With optB88-vdW, we obtain for the W₄Nb(110) surface (C2/m) (film 4.2 angstroms in thickness) a density of states within about 0.2 eV of the Fermi level of 0.974 states/eV per atom.

Calculations on the SnIrHf(110) surface (F4̄3m) (film 8.9 angstroms in thickness) with mBEEF yield a density of states within about 0.2 eV of the Fermi level of 0.946 states/eV per atom.